DFT results

crystal  symmetry  system  functional  result
ordered Cd₀.₈₇₅Zn₀.₁₂₅Se  P3m1  +1.2% [112̄0]/[0001] shear strain  r²SCAN  m_e* 0.10 m_0
GeSi₂  P3̄m1  -  HSE06  calculated minimum direct band gap 1.734 eV
RuIr  R3̄m  -  PET-OMat-S (machine-learned potential)  atomic volume 14 A^3/atom
ordered Ba₀.₅Sr₀.₅Zr₀.₅Ti₀.₅O₃  Pmm2  +4.5% (001) biaxial strain, out-of-plane dimension fixed  rSCAN  calculated minimum direct band gap 2.929 eV
CsCl-type NiMn  -  (001) in-plane biaxial strain of +2%  PET-OMat-S (machine-learned potential)  lowest zone-center optical phonon frequency (negative if imaginary) 232.9 cm⁻¹
ordered W₀.₅Mo₀.₅O₃  Fm3̄m  (001) in-plane biaxial strain of +1%  PBEsol+U  elastic strain energy 3.686 meV atom⁻¹; half-trace of the in-plane stress tensor (compression negative) 5.407 GPa
CdZnGeO₄  Imma  -  SevenNet-0 (machine-learned potential)  atomic volume 12 A^3/atom
Sb₂SeTe₂  R3m  (0001) in-plane biaxial strain of -1.6%  PBE+D3(BJ)  cell length a 4.126 Å; unit-cell edge length c 29.60 Å; theoretical density 6.593 g cm⁻³; average nearest-neighbor distance ⟨d_NN⟩ 2.939 Å; shortest Te–neighbor distance in the first coordination shell 2.970 Å; distance from Te to its farthest first-shell neighbor 3.160 Å